Crystal, Symmetry, Case, Functional, Result, experiment
LiCd2Zn2AlS6, "I-42d, No. 122", -, r2SCAN+rVV10, mass per unit volume 3.81 g cm⁻³; energy above the lowest-energy combination of other phases 7 meV per atom; cohesive energy of the solid 3.55 eV per atom, -
Te2Se, "P6_3mc, No. 186", -, r2SCAN+rVV10, mass per unit volume 6.05 g cm⁻³; energy above the lowest-energy combination of other phases 54 meV per atom; cohesive energy of the solid 2.51 eV per atom, -
Rb4Sr4BiV3O16, P1, -, DFT (r2SCAN), mass per unit volume 4.68 g cm⁻³; cohesive energy of the solid 5.14 eV per atom, -
rock-salt YBi, Fm-3m, -, DFT (r2SCAN), mass per unit volume 7.83 g cm⁻³; energy above the lowest-energy combination of other phases -282 meV per atom; cohesive energy of the solid 4.33 eV per atom; density of states at the Fermi level 0.11 per eV per atom, -
Tl2SrSe2, R-3m, -, DFT (r2SCAN), mass per unit volume 6.67 g cm⁻³; energy above the lowest-energy combination of other phases 4 meV per atom; cohesive energy of the solid 3.42 eV per atom, -
TaFeRuAl, "F-43m, No. 216", -, DFT (r2SCAN), mass per unit volume 11.11 g cm⁻³; energy above the lowest-energy combination of other phases 32 meV per atom; cohesive energy of the solid 6.14 eV per atom, -
K2SbAsF10, P1, -, r2SCAN+rVV10, mass per unit volume 3.62 g cm⁻³; energy above the lowest-energy combination of other phases 23 meV per atom; cohesive energy of the solid 3.89 eV per atom, -
Al4Si3O12, P-1, -, DFT (r2SCAN), mass per unit volume 3.66 g cm⁻³; energy above the lowest-energy combination of other phases 48 meV per atom; cohesive energy of the solid 6.42 eV per atom, -
V2Hg2C, "P-3m1, No. 164", -, DFT (r2SCAN), mass per unit volume 11.44 g cm⁻³; energy above the lowest-energy combination of other phases 69 meV per atom; cohesive energy of the solid 3.83 eV per atom; density of states at the Fermi level 0.43 per eV per atom, -
Mg2CuZn3, P4332, -, DFT (r2SCAN), mass per unit volume 5.55 g cm⁻³; energy above the lowest-energy combination of other phases -14 meV per atom; cohesive energy of the solid 2.15 eV per atom; density of states at the Fermi level 0.21 per eV per atom, -
ruthenium monosilicide (RuSi), "Cmcm, No. 63", -, r2SCAN+rVV10, mass per unit volume 8.25 g cm⁻³; energy above the lowest-energy combination of other phases 162 meV per atom; cohesive energy of the solid 6.26 eV per atom; density of states at the Fermi level 0.20 per eV per atom, RuSi (cubic): density 8.246 g/cm³
Zr8Rh7Bi8, "F-43m, No. 216", -, DFT (r2SCAN), mass per unit volume 10.01 g cm⁻³; energy above the lowest-energy combination of other phases 61 meV per atom; cohesive energy of the solid 5.17 eV per atom; density of states at the Fermi level 0.46 per eV per atom, -
KFeMo2O8, "P-3m1, No. 164", -, r2SCAN+U, mass per unit volume 3.48 g cm⁻³; energy above the lowest-energy combination of other phases -7 meV per atom, KFeMo2O8 (P-3c1): density 3.36 g/cm³ (directly measured density)
Ti3TaO3N, "P4mm, No. 99", -, DFT (r2SCAN), mass per unit volume 6.86 g cm⁻³; energy above the lowest-energy combination of other phases 321 meV per atom; cohesive energy of the solid 6.57 eV per atom; density of states at the Fermi level 0.52 per eV per atom, -
Sr2BiGaS5, "Pnma, No. 62", -, r2SCAN+rVV10, mass per unit volume 4.59 g cm⁻³; energy above the lowest-energy combination of other phases 27 meV per atom; cohesive energy of the solid 4.22 eV per atom, -
MnAs2, "Pnnm, No. 58", -, DFT (r2SCAN), mass per unit volume 6.12 g cm⁻³; density of states at the Fermi level 0.315 per eV per atom, -
KLa3SnTe3, "P2_1/m, No. 11", -, r2SCAN+rVV10, mass per unit volume 5.41 g cm⁻³; cohesive energy of the solid 4.65 eV per atom, -
half-Heusler ZrRuTe, -, -, DFT (r2SCAN), mass per unit volume 8.53 g cm⁻³; cohesive energy of the solid 5.58 eV per atom, -
BaCu2P4, Fddd, -, DFT (r2SCAN), mass per unit volume 4.91 g cm⁻³; energy above the lowest-energy combination of other phases -39 meV per atom; cohesive energy of the solid 3.92 eV per atom; density of states at the Fermi level 0.11 per eV per atom, -
La4NiS3, "P2/c, No. 13", -, DFT (r2SCAN), mass per unit volume 5.71 g cm⁻³; energy above the lowest-energy combination of other phases 54 meV per atom; cohesive energy of the solid 5.49 eV per atom; density of states at the Fermi level 0.54 per eV per atom, -
KPt2Sn, "Pmmn, No. 59", -, DFT (r2SCAN), mass per unit volume 8.58 g cm⁻³; energy above the lowest-energy combination of other phases 56 meV per atom; cohesive energy of the solid 4.27 eV per atom; density of states at the Fermi level 0.33 per eV per atom, -
KBaScWO6, "P4/nmm, No. 129", -, DFT (r2SCAN), mass per unit volume 6.25 g cm⁻³; energy above the lowest-energy combination of other phases -11 meV per atom; cohesive energy of the solid 6.18 eV per atom, -
W18C18H, "P-6m2, No. 187", spin-restricted, DFT (r2SCAN), mass per unit volume 15.52 g cm⁻³; cohesive energy of the solid 7.80 eV per atom; density of states at the Fermi level 0.092 per eV per atom, -
SrCu2GeSe4, "Ama2, No. 40", -, DFT (r2SCAN), mass per unit volume 5.24 g cm⁻³; energy above the lowest-energy combination of other phases 12 meV per atom; cohesive energy of the solid 3.76 eV per atom, "density 5.279 g/cm³ (orthorhombic, single crystal, from X-ray cell)"